Calculated properties

Crystal  Symmetry  Case  Theory  Remark  Result
MnMo3P4  P-6m2  at 7.5 GPa  DFT-PBEsol  -  DOS near EF (about ±0.2 eV) 0.469 states/eV per atom; max. atomic spin moment ms 0.001 μB
MoSi2-type Au2Al  I4/mmm  at 12 GPa  DFT-PBEsol  -  unit-cell edge length a 3.243 Å; cell parameter along the c axis 8.613 Å; density ρ 15.43 g/cm^3; mean nearest-neighbour distance 2.661 Å; distance from aluminum to the closest atom in its first coordination shell 2.661 Å; longest Al bond length in the first coordination shell 3.243 Å
tetragonal La2ScAlO6  P4/mmm  -  SCAN  -  calculated bandgap energy 3.38 eV
orthorhombic In3Al2Sb5  Imm2  -  DFT (LDA)  doubtful: it includes the strain energy of another functional's geometry  ΔEf -0.10 eV/atom
trigonal In2PAs  P3m1  uniaxial strain ∥ [0001]: -1.5%  GW (G0W0@PBE)  -  calculated bandgap energy 0.69 eV
B2 TiRu  -  -  r2SCAN+rVV10  -  incompressibility 239 GPa
monoclinic SnGe3S2Se2  Pm  +2.4% [010] uniaxial strain, lateral dimensions fixed  DFT-PBEsol  -  harmonic mean of the directional hole effective masses 0.658 m0
tetragonal TeMoO6  P4/mmm  under an applied pressure of 1.5 GPa  DFT-PBEsol  -  cell volume per atom 13.6 A^3/atom
rhombohedral BaSrTi2O6 (BST50)  R3m  -  DFT-PBE  -  cell volume per atom 12.9 A^3/atom
tetragonal TiNiSi2  P4/mmm  uniaxial strain ∥ [001]: +2.4%  PET-MAD-S 1.6 (machine-learned potential)  -  cell volume per atom 12.6 A^3/atom
PbSb2Te4  -  2D slab  DFT-r2SCAN  -  electron affinity χ 4.25 eV
tetragonal SnSiC2  P-4m2  -0.5% (100) biaxial strain  HSE06@PBE  -  calculated bandgap energy 1.88 eV